Simulation summary

formula, symmetry, system, functional, result
MgVO3, Cmcm, [001] axis strained uniaxially by -2%, HISS, theoretical band gap 5.56 eV
Al3InS6, R3, -, HSE06, energy of formation -1.00 eV/atom
LaFClI, R3m, -, PET-MAD-S 1.6+D3(BJ) (machine-learned potential), volume 27.5 Å³/atom
AlMoPt6, P4/mmm, -, SOGGA, energy of formation -0.46 eV/atom